Calculated properties

Ni-terminated δ-Ni2Si(100) with S substituted for one Si atom 3.5 Å below the surface, unit cell with b < a < c | rev-vdW-DF2 | height of the sulfur atom over the uppermost atoms of the pristine surface -3.18 Å | distance of S from the ideal lattice position 0.41 Å | S–Ni nearest-neighbour distance 2.16 Å | Bader charge of the sulfur atom -0.57 e | maximum atomic displacement d_max in the host 0.47 Å
thermal-mode ALD Rh on Rh(111) (precursor: RhF6, co-reactant: HCHO), doses: 10 Pa for 2 s then 100 Pa for 10 s, with 5 s purges | a mean-field microkinetic model on optB88-vdW//rev-vdW-DF2 (worse than guessing on published processes) (remark: this model missed its lab check; saturation is unsure, as dense layers rebuild the surface; the window has gaps) | maximum deposition temperature within the ALD window, scanned from 50 to 400 °C 400 °C
clean (0001) surface of ruthenium, reaction Hf(NEtMe)4 → C12H31HfN4* + H* (by C-H scission; Hf(NEtMe)4 = tetrakis(ethylmethylamido)hafnium) at a full inhibitor layer of acetic acid (bound by AcOH → C2H3O2* + ½ H2; 7.6 per nm²), surface cell area 1.57 nm² | optB88-vdW//r2SCAN+rVV10 (remark: not checked against measurements; from a constrained structure, not a true saddle; the inhibitors move aside, over an unknown barrier) | ETS relative to the separated reactants 3.15 eV | Ea from the adsorbed state 4.07 eV | increase in TS energy caused by the inhibitor, relative to the uninhibited surface, each at its best site 5.78 eV
gaseous (CF3)2C=CH2, name: hexafluoroisobutene | r2SCAN-D4//ωB97X-D3(BJ) (remark: this method's mean absolute error is over its lab check's limit) | vertical ionization energy 11.56 eV | adiabatic electron affinity 0.61 eV
low-density a-InGaZnO4 model with ρ = 5.24 g·cm⁻³, O atom (bonded to 1 Ga and 3 Zn; 2.61 Å from the defect) at an O vacancy holding one H (charge -1; as H on metal; the missing O was bonded to 1 Ga and 2 Zn; nearest metals Zn at 1.6 Å, Ga at 1.7 Å, Zn at 2.1 Å, Zn at 2.8 Å and Zn at 3.7 Å) | DFT-r2SCAN (remark: such values missed their lab check; a learned potential made the glass; it may ionize in a larger cell; metals trap two of the electrons, and in HSE06 such forms are almost never as stable as charge +1) | NQCC C_Q for ¹⁷O 3.53 MHz | electric field gradient asymmetry parameter 0.86
Cl at the Σ5 symmetric tilt grain boundary on the (310) plane with [001] tilt axis in fcc Cu, solute coverage of one atom per 0.81 nm² | DFT-r2SCAN (remark: only its sign was checked against measurements) | change in Griffith work of interfacial separation per solute atom (Rice-Wang, negative if embrittling), solute at the energetically preferred site on either fracture surface -2.99 eV | change in ideal work of separation per area, solute in its most stable free-surface site on either side -0.59 J m-2
aqueous [SbCl(OH)3]⁻, seesaw, singlet | B3LYP-D4/C-PCM with no outer waters | interatomic distance between bonded antimony and chlorine atoms 2.902 Å | shortest Sb–OH bond length 2.036 Å | longest Sb–OH bond length 2.051 Å
a-HfO2 (6.7 OH/nm²), reaction O-H* + Hf(MeCp)2Me(OMe) → O-Hf(MeCp)2Me* + MeOH (Hf(MeCp)2Me(OMe) = methoxo(methyl)bis(methylcyclopentadienyl)hafnium) at a full inhibitor layer of acetic acid (bound by AcOH + OH* → C2H3O2* + H2O; 6.7 per nm²), less one molecule per cell,, surface cell area 1.19 nm² | HSE06-D3(BJ)//r2SCAN+rVV10 (remark: not checked against measurements; a surface atom is drawn up, over an unknown barrier; an unconfirmed saddle; one patch of a glass that a learned potential made) | ETS relative to the separated reactants 0.75 eV | Ea from the adsorbed state 1.59 eV | increase in TS energy caused by the inhibitor, relative to the uninhibited surface, each at its best site 1.60 eV
zinc- and zirconium-codoped wurtzite AlN, with 16.7% and 16.7% of cation sites occupied, respectively, (0001) film, εxx = εyy = +2%, single SQS cell (Al32Zn8Zr8N48), single ferroelectric domain | DFT-r2SCAN (remark: not checked against measurements) | stiffness tensor element c11 292 GPa | stiffness tensor element c12 122 GPa | stiffness tensor element c13 115 GPa | stiffness tensor element c33 224 GPa | stiffness tensor element c44 103 GPa
interstitial H in amorphous In-Ga-Zn oxide (In:Ga:Zn = 1:1:4), 156-atom sample no. 4, Fermi level at the conduction band minimum, against ½H2 | DFT-HSE06 (remark: a learned potential made the glass; not checked against measurements; includes a lasting rearrangement of the glass) | ΔEf of OH adjacent to two trapped electrons at its lowest-energy site (q = -1) -0.84 eV
a free-standing (010) film of 6 cation layers cut from monoclinic (P21/c) ZrO2, with 1 HCl taken up on each face per 27 Å² cell | r2SCAN+rVV10 (remark: not checked against measurements; sensitive to the arrangement of H; the k-mesh can miss a band edge) | energy from the valence band maximum to the vacuum level (average of both surfaces) 8.01 eV | EA (average of both surfaces) 4.08 eV | calculated bandgap (counting any surface states) 3.93 eV
gas-phase dissociative electron attachment e⁻ + InEt2(hmds) → InEt2 + hmds⁻, hmds: bis(trimethylsilyl)amido | ωB97M-V//ωB97X-D3(BJ) (remark: not checked against measurements) | thermochemical onset at 0 K 1.10 eV
W in Im-3m, cubic, oxygen interstitial (O_i), most favorable site, O 4-fold coordinated to W, μ_O referenced to H2O consumed and H2 formed | PBEsol on rescaled r2SCAN geometries (remark: the same calculation in r2SCAN missed its lab check on heats of solution) | dissolution energy neglecting zero-point vibrations 3.30 eV | solution energy with zero-point vibrational energy (ZPVE) evaluated at the r2SCAN level 3.12 eV
gaseous ZnH(NiPr2) | PBE0-D3(BJ) | dipole moment 0.88 D | HOMO energy, E_HOMO -5.72 eV | calculated HOMO–LUMO gap 5.52 eV | ZPE correction to the electronic energy 526.2 kJ mol⁻¹ | molar entropy under standard conditions of pressure, 298 K 431 J/(mol K) | harmonic wavenumber of the most intense infrared absorption 2005 cm⁻¹
non-crystalline In-Ga oxide of metal composition In:Ga = 2:1, O atom (neighbours Ga at 1.98 Å (which has 6 O), In at 2.10 Å (6 O), In at 2.14 Å (6 O)), quenched, defect-free, sample ID 2 | r2SCAN ΔSCF (remark: not checked against measurements; a learned potential made the glass) | O 1s XPS binding energy shift vs. the mean over O atoms in the defect-free film -0.58 eV
an adlayer of atomic O on Al-terminated Al3Ti(110), 1.4 nm² cell | optB88-vdW//rev-vdW-DF2 (remark: not checked against measurements) | E_f per adsorbate at 0.7 nm⁻² (average, referenced to O2(g)) -4.42 eV
the aqueous cleavage of the Si-O bond of SiF3-OPO(OH)2 (a cluster model of phosphosilicate glass) by OH⁻, 3 further explicit waters, etchant at 1 mol/L, associative path | ωB97M-V/C-PCM//B3LYP-D4 (remark: this method missed its lab check; the change with temperature is unreliable) | log10 of the Eyring rate constant per bond (s⁻¹) at 80 °C and 1 M etchant 8.7
Si3N4 in P6_3/m, hexagonal, isostructural with β-Si3N4, [2-1-10] tensile strain under uniaxial stress conditions | RPBE | true stress at 15% tensile strain 43.3 GPa | true stress at 17.5% tensile strain 48.0 GPa | true stress at 20% tensile strain 51.5 GPa | true stress at 21.4% tensile strain 51.9 GPa | true stress at 22.5% tensile strain 51.8 GPa | true stress at 23.1% tensile strain 50.8 GPa
diamond cubic Si in Fd-3m, Te on Si's site, charge +1, spin 1/2, about Td symmetry, nucleus: Si with 3 Si at 2.34 Å and 1 Te at 2.65 Å, with the most spin, mean of 4 alike | DD-PBE0 on HSE06 geometries (remark: probably depends on the cell's size; sensitive to the k-mesh; the isotropic part lacks core polarization) | isotropic ²⁹Si hyperfine parameter A_iso -8.24 MHz | ²⁹Si dipolar hyperfine coupling T (A∥ = a_iso + 2T) -9.12 MHz
interstitial H in amorphous In-Ga-Zn oxide (In:Ga:Zn = 1:3:2), mean over 6 sites with 1 In + 1 Zn around the site | DFT-HSE06 (remark: a learned potential made the glass; not checked against measurements; in r2SCAN it would probably ionise first at some sites; a larger cell would probably lower r2SCAN's barrier at some sites) | easiest single-hop barrier for conversion of metal-bound hydrogen to hydroxyl, charge state -1 1.02 eV
amorphous In2O3, O atom (bonded to 4 In at 2.10 to 2.36 Å), quenched, defect-free, sample ID 4 | DFT-r2SCAN (remark: such values missed their lab check; a learned potential made the glass) | NQCC C_Q for ¹⁷O 2.55 MHz | electric field gradient asymmetry parameter 0.25
AlN(10-10) slab with each top Al terminated by a single NH2 and each top N by a single H, C atom (in C2H7AlN; bonded to 2 H, C and Al) of the adsorbed product of the step N-AlEt2* + NH3 → N-AlEt(NH2)* + C2H6 (earlier: AlEt3 monomer binds at N-H and loses Et as C2H6), at a coverage of 1.08/nm² | r2SCAN on r2SCAN+rVV10 geometries (remark: the product may have lower forms) | net Bader charge of the carbon atom in the ground state -0.55 e | Q_Bader of C (final state, incl. core-hole charge) -1.29 e | adsorbate's uptake of Bader electrons in response to core ionisation (overstates the charge transfer) 0.15
Si-Cl cleavage in Si(SiH3)3-Cl by F⁻ (halogen-etched Si cluster model, aqueous), associative pathway, 2 additional explicit waters, etchant concentration 1 mol/L | ωB97M-V/SMD//B3LYP-D4 (remark: this method missed its lab check; rough, as its top isn't a saddle) | Gibbs free energy of activation ΔG‡ at 25 °C for the greatest climb from the reactants or any previously reached minimum 43.0 kJ mol⁻¹ | log10 of the Eyring rate constant per bond (s⁻¹) at 25 °C and 1 M etchant 5.3
hydroxyl-terminated α-Al2O3(0001) at a bridging OH coverage of 15.3 nm⁻², Cl atom (bonded to Si; accepting 2 H bonds from O; one of 2 alike) of intact adsorbed Si2Cl6, at a coverage of 0.73/nm² | r2SCAN+rVV10 (remark: partly dissociated, with a bond stretched by over 18%; a bond of the surface opens) | r(Cl-Si) 2.45 Å | min. accepted H-bond length (H···A, donor O) 1.98 Å | Δz above the uppermost heavy atom of the adsorbate-free surface 2.6 Å